Simulation summary

AlMe2Cl adsorbed on AlN(10-10), with one F on each top Al and one H on each top N, coverage 1.08 per nm², intact by rev-vdW-DF2//r²SCAN+rVV10 (remark: not checked against measurements) => adsorption energy (against half a free [AlMe2Cl]2 molecule) -0.33 eV
hydrogen atom adsorbed on the (111) surface of platinum, 2.1 H atoms/nm², most stable site by r²SCAN+rVV10 on rescaled rev-vdW-DF2 geometries (remark: the same calculation in rev-vdW-DF2 missed its lab check on pure metals) => adsorption energy (H taken from gaseous ½ H2, negative if exothermic) -0.61 eV
isolated H2O molecule on unsupported graphene with a V6 pore (one hexagon removed) lined by 6 N atoms in place of C by rev-vdW-DF2 on r²SCAN+rVV10 geometries (remark: r2SCAN+rVV10 missed its lab check on the few such cases measured) => adsorption energy (in its physisorption well, negative if bound) -0.550 eV
AlCl3 adsorbed on the hydroxylated (1-102) surface of α-Al2O3 carrying 4.1 terminal and 4.1 bridging OH per nm², coverage 0.82 per nm², intact by rev-vdW-DF2//r²SCAN+rVV10 (remark: not checked against measurements; partly dissociated, with a bond stretched by over 18%; a bond of the surface opens) => adsorption energy (against half a free Al2Cl6 molecule) -2.36 eV
AlMe3 adsorbed on bare tetragonal W2N(001), of the β-Mo2N type, coverage 0.68 per nm², intact by r²SCAN+rVV10 (remark: this method missed its lab check; the surface is metastable, as it has a lower form) => adsorption energy (against half a free Al2Me6 molecule) -2.54 eV
nitrogen atom adsorbed on the (111) surface of rhodium, 1.8 N atoms/nm², most stable site by BEEF-vdW on rescaled rev-vdW-DF2 geometries (remark: the same calculation in rev-vdW-DF2 missed its lab check on pure metals) => adsorption energy (N taken from gaseous NH3 minus 3/2 H2, negative if exothermic) 0.55 eV
AlCl3 at the OH-terminated 4H-SiC(0001) surface, one OH per topmost Si, coverage 1.02 per nm², intact by HSE06-D3//r²SCAN+rVV10 (remark: not checked against measurements; an idealized termination) => adsorption energy (against half a free Al2Cl6 molecule) -1.13 eV
AlCl3/H(1 ML, fcc)/Co(0001), coverage 1.19 per nm², intact by vdW-DF2 (remark: not checked against measurements) => adsorption energy (against half a free Al2Cl6 molecule) 0.06 eV
one H2 molecule on free-standing monolayer h-BN with a single N vacancy, the relaxed defect's two sides differ, and one is called the upper by HSE06-D3(BJ) on r²SCAN+rVV10 geometries (remark: r2SCAN+rVV10 missed its lab check on the few such cases measured; the molecule can also react with the sheet) => adsorption energy (in its physisorption well on the upper side, negative if bound) -0.072 eV
AlMe3 adsorbed on Si(100)-(2×1), with one NH2 and one H on each dimer, and every NH2 on the same side of the row, coverage 0.85 per nm², intact by ωB97M-V//r²SCAN+rVV10 (remark: not checked against measurements) => adsorption energy (against half a free Al2Me6 molecule) -0.90 eV
one Kr atom on freestanding N-doped porous graphene (one C₆ ring removed, N substituting for the 6 rim atoms) by HSE06-D3(BJ) on r²SCAN+rVV10 geometries (remark: r2SCAN+rVV10 missed its lab check on the few such cases measured) => adsorption energy (in its physisorption well, negative if bound) -0.195 eV
clean GaAs(001) β2(2×4), reaction P2(g) → P2* (adsorption of a growth species), 2.55 nm² cell by HSE06-D3(BJ)//r²SCAN+rVV10 (remark: not checked against measurements) => adsorption energy (negative if bound) -1.50 eV